Simulation summary

PBE+D3(BJ) run on ReMoS4 (P-6m2) finished: density = 6.682 g/cm3, nearest-neighbor distance averaged over all atoms = 2.399 Å, cell length a = 3.140 Å, cell parameter along the c axis = 11.95 Å, ⟨d⟩ from the S site to its 3 NNs = 2.399 Å
PBEsol run on WIrO4 (Cmmm), at 5 GPa finished: density of states within about 0.2 eV of the Fermi energy = 0.261 states/eV per atom
PBEsol run on TiSrO3 (Amm2) finished: density = 5.144 g/cm3, nearest-neighbor distance averaged over all atoms = 2.071 Å, cell length a = 3.893 Å, unit-cell parameter b = 5.514 Å, cell parameter along the c axis = 5.519 Å, ⟨d⟩ from the Sr site to its 12 NNs = 2.757 Å [experiment: TiSrO3 (Pm-3m): density = 5.13 g/cm³ (synthetic)]
GFN1-xTB (tight binding) run on VN (P63/mmc), -0.5% biaxial strain in the (0001) plane finished: frequency of the lowest Γ-point optical mode (negative values denote imaginary frequencies) = 195.5 1/cm
Stillinger-Weber (force field) run on HgCdTe2 (P-4m2), -1% biaxial strain in the (100) plane finished: V/N = 33.5 Å^3/atom
revPBE run on Al7InN8 (P3m1), -1% biaxial strain in the (10-10) plane finished: calculated E_g (direct) = 1.665 eV
PBE run on Pt2Rh (P-3m1), +2.25% biaxial strain in the (0001) plane, other dimensions held finished: nearest-neighbor distance averaged over all atoms = 2.765 Å, minimum distance from Rh to its nearest neighbors = 2.765 Å, maximum distance from Rh to its first-shell neighbors = 2.840 Å
PBE run on spinel Cr2CdS4, spins ferromagnetic (remark: doubtful: it includes the strain energy of another functional's geometry) finished: formation energy from the elements = -0.82 eV per atom
PET-MAD-S 1.6 (machine-learned potential) run on AlNb6SiC4 (P-6m2) (remark: without LO-TO splitting) finished: highest Γ-point phonon frequency = 580 1/cm
PBEsol run on MoTi3N2 (Imm2) (remark: doubtful: it includes the strain energy of another functional's geometry) finished: formation energy from the elements = -1.23 eV per atom
PBE run on Cu3Mn3AsP2 (P-62m) (remark: not the ground state) finished: V/N = 13.3 Å^3/atom
PET-OMat-S (machine-learned potential) run on B1 NbC, -2.4% biaxial strain in the (001) plane finished: frequency of the lowest Γ-point optical mode (negative values denote imaginary frequencies) = 443.6 1/cm
PBEsol+D3 run on ZnMg2CdO4 (Pm) finished: V/N = 12.7 Å^3/atom
PBEsol run on SnZr2HfS8 (I-4) finished: V/N = 20.3 Å^3/atom
r2SCAN+rVV10 run on TiBiO3 (R-3) finished: calculated E_gap = 1.04 eV
SevenNet-0+D3(BJ) (machine-learned potential) run on Sb2CO5 (Imm2), at 4.5 GPa finished: V/N = 12.3 Å^3/atom
r2SCAN+D4 run on HAlO2, 2D form, +2.4% uniaxial strain in its plane, at right angles to a shortest lattice vector finished: electron affinity = 0.98 eV
r2SCAN run on Pb2TiHfO6 (P4/mmm), at 8 GPa (remark: doubtful) finished: effective mass of electrons = 0.77 mₑ
PBEsol run on MgZn2O3 (P3m1) finished: density = 4.735 g/cm3, nearest-neighbor distance averaged over all atoms = 1.973 Å, cell length a = 3.236 Å, cell parameter along the c axis = 15.70 Å, ⟨d⟩ from the O site to its 4 NNs = 1.976 Å
PET-MAD-S 1.6 (machine-learned potential) run on Sn8AuPd (C222), +1.6% uniaxial strain along [010] finished: V/N = 25.0 Å^3/atom
PBEsol run on RhRu7 (Amm2), +1.2% shear strain between [001] and [100] finished: density of states within about 0.2 eV of the Fermi energy = 0.829 states/eV per atom, strain energy E_s = 1.165 meV per atom, shear stress component = 2.359 GPa
PBE run on SnGeSc4Te8 (C222), +1% biaxial strain in the (001) plane finished: maximum distance from Ge to its first-shell neighbors = 3.068 Å, (001) out-of-plane strain = -0.708 %
LDA run on TlIn2 (P6/mmm) finished: density of states within about 0.2 eV of the Fermi energy = 0.495 states/eV per atom, avg. Fermi velocity v_F = 9.972 10⁵ m/s
PBE+U run on Ti2MnAgF11 (C2/m) finished: V/N = 14.2 Å^3/atom